Task: estimate the transition-state theory on rev-vdW-DF2//r2SCAN+rVV10 result for the reaction Ti(NMe2)4 → C8H23N4Ti* + H* (by C-H scission; Ti(NMe2)4 = tetrakis(dimethylamido)titanium) at a full inhibitor layer of acetylacetone (enol) (bound by Hacac → C5H7O2* + ½ H2; 2.5 per nm²), less one molecule per cell, on bare Ru(0001) (1.57 nm² cell, gas at 10 Pa) (remark: not checked against measurements; with estimated vibrations).
Answer: decadic logarithm of the rate coefficient in s⁻¹ for reaction out of the adsorbed state at 250 °C 5.3